Q: What does r²SCAN+rVV10 give for a single Al atom adsorbed on Ru(0001) (remark: the program warned about an electronic state)?
A: The shortest distance to an Ru atom at the transition state of the lowest-barrier hop is 2.39 Å, the transition-state height above the clean surface's topmost atom, for the lowest-barrier hop is 1.90 Å, the Bader charge at the saddle point of the lowest-barrier hop is 1.09 e and the absolute Hirshfeld spin moment of the adatom at the saddle point of the easiest hop is 0.00 μB.